DFT results

According to DFT-r2SCAN, Hf₂IrPt in Cmcm has a computed band-gap energy of 0.00 eV. According to DFT-r2SCAN, ScZr₂TiN₄ in P2/m has an E_f of -1.98 eV/atom. According to DFT-r2SCAN, Zr2Ti2SbAs in I4mm has a nearest-neighbour Ti–As distance of 2.71 Å, a nearest-neighbour Ti–Sb distance of 2.83 Å and a nearest-neighbour Zr–As distance of 2.83 Å. According to DFT-r2SCAN, Gd₂(CN₂)NI in Cmmm has a splitting between the top valence band and the next same-spin band of 0.43 eV. According to DFT-HSE06, C₁₈H₁₂O₁₄Y₂ in P1̄ has a computed direct gap Eg^dir of 4.34 eV and a computed band gap including spin-orbit coupling of 4.34 eV. According to DFT-r2SCAN, Li₄GeIrO₆ in C2 has a nearest-neighbour Ge–O distance of 1.90 Å, a nearest-neighbour Ir–O distance of 1.97 Å and a nearest-neighbour Li–O distance of 2.05 Å. At the DFT-r2SCAN level, CaAu₅Al₂ in Immm shows a Vzz at the Ca nucleus of 1.80 ×10²¹ V/m², an electric field gradient asymmetry η at the calcium nucleus of 0.69, an unsigned quadrupole coupling constant (QCC) of Ca of 1.78 MHz, a highest Ca NQR frequency of 0.362 MHz, a Vzz at the Al nucleus of 2.81 ×10²¹ V/m² and an electric field gradient asymmetry η at the aluminum nucleus of 0.54. According to r²SCAN+rVV10, In2SnBi3 in P21/m has a D(EF) with spin-orbit interaction of 0.46 per eV per atom. At the DFT-r2SCAN level, La₃Rh₂Ge₄ in C2/m shows an average Bader volume per La atom of 22.6 Å³, an average Bader volume per Rh atom of 20.8 Å³ and an average Bader volume per Ge atom of 22.9 Å³. According to DFT-r2SCAN, the 155Gd Mössbauer spectrum of K₃GdV₂O₈ in P2₁/m has a Gd isomer shift relative to the SmPd₃ source of 0.58 mm/s, a nuclear quadrupole coupling constant of gadolinium of -7.90 mm/s, a Vzz at the Gd nucleus of -17.9 ×10²¹ V/m² and an electric field gradient asymmetry η at the gadolinium nucleus of 0.15. According to DFT-r2SCAN, Pd₂AgZn₃ in P4/mmm has a resistivity × MFP, worst axis of 10.7 ×10⁻¹⁶ Ω m². According to r²SCAN+rVV10, Ga₃AsTe₃ in Cm has a Vzz at the As nucleus of 2.18 ×10²¹ V/m², an electric field gradient asymmetry η at the arsenic nucleus of 0.55, an unsigned quadrupole coupling constant (QCC) of As of 16.4 MHz and a highest As NQR frequency of 8.60 MHz. According to r²SCAN+rVV10, RbK₄CuO₂Se in P4/mmm has a mn* parallel to the (001) plane of 1.4 m_0 and a c-axis electron effective mass of 1.0 m_0. According to DFT-r2SCAN, RhIr2O6 in P321 has a total ms (with SOC) of 0.76 μB per formula unit. According to r²SCAN+SOC, Mg2HfFe9 in R-3m has a MCA constant of -1.81 MJ/m³, a magneto-crystalline anisotropy energy E_MCA of -0.21 meV per magnetic atom and a spin magnetisation of 1.48 T. At the DFT-r2SCAN level, Mn5Ge3 in P63/mcm shows an average Bader volume per Mn atom of 12.2 Å³ and an average Bader volume per Ge atom of 17.1 Å³. According to DFT-r2SCAN, Gd₂Co₂Al in Immm has a magnetisation μ0M of 1.58 T and a spin polarization P at the Fermi energy of 31 %. According to DFT-r2SCAN, Co3Ge in P63/mmc has a nearest-neighbour Co–Co distance of 2.50 Å and a nearest-neighbour Co–Ge distance of 2.51 Å. According to DFT-r2SCAN, BaSm2Ti3O10 in Cmcm has a barium 5p occupation number per atom of 5.9, a band center ε_5p − E_VBM of occupied Ba states of -10.35 eV, a samarium 5d occupation number per atom of 1.2, a band center ε_5d − E_VBM of occupied Sm states of -2.89 eV, a titanium 3d occupation number per atom of 2.0 and a band center ε_3d − E_VBM of occupied Ti states of -3.11 eV. At the r²SCAN+rVV10 level, RbAuZrS₃ in P2₁/m shows a b-axis hole effective mass of 0.43 m_0, an effective hole mass along a direction 5° from the a axis of 2.1 m_0 and a hole effective mass at 5° from the normal to the ab plane of 5.6 m_0. According to DFT-r2SCAN, Ti4CuAlC2 in P-6m2 has an unsigned quadrupole coupling constant (QCC) of Al of 15.4 MHz, a highest Al NQR frequency of 4.62 MHz, a Vzz at the C nucleus of 0.25 ×10²¹ V/m² and an electric field gradient asymmetry η at the carbon nucleus of 0.00. At the DFT-r2SCAN level, Hf3PdAl3 in Cmcm shows an average Bader volume per Hf atom of 17.3 Å³, an average Bader volume per Pd atom of 25.6 Å³ and an average Bader volume per Al atom of 16.4 Å³. According to r²SCAN+rVV10, ordered KI₀.₃₇₅Br₀.₁₂₅Cl₀.₅ in R3̄m has a mn* parallel to the (001) plane of 0.43 m_0 and a c-axis electron effective mass of 0.39 m_0. At the DFT-r2SCAN level, La₅Pt₂In in I4/mcm shows an indium 5s occupation number per atom of 1.2, an occupied In 5s band center relative to the Fermi level of -5.33 eV, an indium 5p occupation number per atom of 2.3 and an occupied In 5p band center relative to the Fermi level of -1.15 eV.